{"compound": "triclinic USnBr6", "space_group": "P-1, #2", "method": "r²SCAN+rVV10", "computed min. direct gap [eV]": 1.08, "computed fundamental gap including spin–orbit effects [eV]": 0.93}
{"compound": "triclinic C6H11ClNO2Rh", "space_group": "P-1, #2", "method": "r²SCAN+rVV10", "electric field gradient (EFG) Vzz at chlorine nuclei [×10²¹ V/m²]": 13.9, "η of the EFG at Cl": 0.18, "modulus of the chlorine nuclear quadrupole coupling e²Qq/h [MHz]": 27.5, "highest ν_NQR(Cl) [MHz]": 13.8}